Q: What does HISS give for fluorine interstitial (F_i) in amorphous InGaZnO₄ (at a site where it rests at charge -1 as a fluoride ion, with F bonded to Ga at 2.02 Å, In at 2.22 Å, Zn at 2.29 Å, Fermi level at the conduction band minimum, against ½F2) (remark: a learned potential made the glass; not checked against measurements; one site in one model)?
A: The defect formation energy, q = -1 is -3.28 eV.

Task: estimate the CCSD(T)//ωB97X-D3(BJ) result for the gas-phase dissociative ionization e⁻ + nBu → nPr + CH2⁺ + 2 e⁻ (parent molecule: butyl radical) (remark: not checked against measurements).
Answer: thermochemical threshold at 0 K 14.50 eV

Task: estimate the transition-state theory on r2SCAN+rVV10 result for tricarbonyl(cycloheptatriene)molybdenum adsorbed on a-Si₃N₄ with 4.3 NH₂/nm² and 4.3 NH/nm² (supercell area of 1.16 nm²) (remark: not checked against measurements; one patch of a glass that a learned potential made; the slab has a lower form).
Answer: Arrhenius activation energy of molecular desorption at 250 °C 0.81 eV, log10 A (s⁻¹), molecular desorption, 250 °C 17.8, decadic logarithm of the molecular desorption rate constant in s⁻¹ at 150 °C 8.1, decadic logarithm of the molecular desorption rate constant in s⁻¹ at 250 °C 10.0, decadic logarithm of the molecular desorption rate constant in s⁻¹ at 350 °C 11.2 and decadic logarithm of the molecular desorption rate constant in s⁻¹ at 450 °C 12.1

Task: estimate the RPBE//rev-vdW-DF2 result for CCHCHCC(a) → CHCC(a) + CHC(a) on the molybdenum (110) surface.
Answer: energy barrier for the surface reaction from the adsorbed initial state 1.17 eV